Computed values

At the level of a mean-field microkinetic model on rev-vdW-DF2 (worse than guessing on published processes), thermal ALD of Cu on Cu(111) from Cu(P(CH3)3)(acac), then B2H6 (doses: 10 Pa for 2 s then 100 Pa for 10 s, with 5 s purges, acac: acetylacetonate) (remark: this model missed its lab check; the model has no sink for the precursor's carbon, so any that stays limits growth; unlimited, CVD-like growth from an endless supply of gas) shows a net Cu growth per cycle (100 °C) of 30000 atoms/nm².